DFT results

tetragonal Hf5Te4 (100) on a rhombohedral Ga2O3 (01-12) substrate by r2SCAN+rVV10 (remark: this method failed a lab check: work of separation) -> W_sep 0.972 J/m²
cubic TaN (100) on a hexagonal Dy (0001) substrate by r2SCAN+rVV10 -> W_sep 2.95 J/m², minimum distance across the interface d_min 2.28 Å, ΔΦ (film relative to the substrate) -0.220 eV
half-Heusler LiZnP (110) on a tetragonal Bi2OS2 (001) substrate by r2SCAN+rVV10 -> W_sep 0.640 J/m², minimum distance across the interface d_min 2.47 Å, potential step due to the interface dipole -0.194 eV
bcc Li (110) on a hexagonal Pt2Si3 (0001) substrate, coincidence cell 2 by r2SCAN+rVV10 -> W_sep 2.32 J/m², minimum distance across the interface d_min 2.47 Å, ΔΦ (film relative to the substrate) -1.01 eV
cubic ZnSe (100) on a tetragonal Sr3Ti2O7 (001) substrate by r2SCAN+rVV10 -> W_sep 1.06 J/m², minimum distance across the interface d_min 1.93 Å, potential step due to the interface dipole 2.56 eV
tetragonal PbTiO3 (100) on a half-Heusler DyNiSb (100) substrate by r2SCAN+rVV10 -> W_sep 1.63 J/m², minimum distance across the interface d_min 1.83 Å, potential step due to the interface dipole -0.194 eV
tetragonal Sn (110) on a L21 Co2FeSi (100) substrate by r2SCAN+rVV10 -> W_sep 3.12 J/m², minimum distance across the interface d_min 2.51 Å, ΔΦ (film relative to the substrate) 0.258 eV
P21/c Pd7Se2(100) on P-31m Ta2N(0001) by r2SCAN+rVV10 -> W_sep 4.57 J/m², minimum distance across the interface d_min 2.63 Å, ΔΦ (film relative to the substrate) 0.114 eV
rhombohedral Sb (01-15) on a trigonal CaIr2P2 (10-10) substrate by r2SCAN+rVV10 (remark: this method failed a lab check: work of separation) -> W_sep 1.18 J/m²
Fddd TiSi2(001) on P63/mmc Mg(0001) by r2SCAN+rVV10 -> W_sep 1.66 J/m², minimum distance across the interface d_min 2.61 Å, ΔΦ (film relative to the substrate) -0.284 eV
rhombohedral LiRhO2 (10-14) on a half-Heusler NbFeSb (100) substrate by r2SCAN+rVV10 -> W_sep 2.74 J/m², minimum distance across the interface d_min 1.78 Å, potential step due to the interface dipole 0.686 eV
cubic LaNi2 (100) on a tetragonal Cu2WS4 (001) substrate by r2SCAN+rVV10 (remark: this method failed a lab check: work of separation) -> W_sep 1.78 J/m²
cubic SrPd2 (111) on a hexagonal MoS2 (0001) substrate by r2SCAN+rVV10 (remark: this method failed a lab check: work of separation) -> W_sep 1.25 J/m²
cubic YPd3 (111) on a hexagonal Mg (0001) substrate by r2SCAN+rVV10 -> W_sep 2.47 J/m², minimum distance across the interface d_min 2.54 Å, ΔΦ (film relative to the substrate) 0.292 eV
B1 KI (110) on a trigonal SiO2 (01-11) substrate, coincidence cell 2 by r2SCAN+rVV10 -> W_sep 0.201 J/m², minimum distance across the interface d_min 2.48 Å, potential step due to the interface dipole -1.45 eV
cubic Sc4C3 (100) on an orthorhombic Si2N2O (110) substrate by r2SCAN+rVV10 -> W_sep 2.62 J/m², minimum distance across the interface d_min 1.55 Å, potential step due to the interface dipole -0.998 eV
cubic PbSe (111) on a GaSe (0001) (P63/mmc) substrate by r2SCAN+rVV10 -> W_sep 0.189 J/m², minimum distance across the interface d_min 3.47 Å, potential step due to the interface dipole 0.0770 eV
cubic ScSe (100) on an olivine-type Ca2GeO4 (100) substrate, coincidence cell 2 by r2SCAN+rVV10 (remark: this method failed a lab check: work of separation) -> W_sep 0.744 J/m²
bilayer RhBr3 by r2SCAN+rVV10 -> work of separation W_sep 0.229 J/m², interlayer shear force constant per unit area 11.0 GPa/nm, interlayer distance between facing atomic planes 3.22 Å
rutile IrO2 (110) on an orthorhombic PtO2 (110) substrate by r2SCAN+rVV10 (remark: this method failed a lab check: work of separation) -> W_sep 3.75 J/m²
Mo (110) deposited on ZnGa2O4 (001) by r2SCAN+rVV10 (remark: this method failed a lab check: a work of adhesion's change between two substrates) -> W_sep 1.63 J/m², W_adh (upper limit 2 × metal surface energy) 1.63 J/m², Young's contact angle 121 °
tetragonal ZnF2 (100) on a tetragonal InGaSb2 (112) [zincblende (110)] substrate by r2SCAN+rVV10 -> W_sep 0.577 J/m², minimum distance across the interface d_min 1.99 Å, potential step due to the interface dipole 0.783 eV
Im-3 IrP3(100) on Ibam SiS2(010) by r2SCAN+rVV10 -> W_sep 0.259 J/m², minimum distance across the interface d_min 3.37 Å, potential step due to the interface dipole 0.0847 eV
fcc Pt (100) on a cubic YP (100) substrate by r2SCAN+rVV10 -> W_sep 3.32 J/m², minimum distance across the interface d_min 2.55 Å, ΔΦ (film relative to the substrate) 1.74 eV